[HSE06] Zn3HgSe3Te (P3m1, trigonal) (remark: doubtful: the gap is so narrow that the bands may be inverted): conduction-band effective mass = 0.08 m0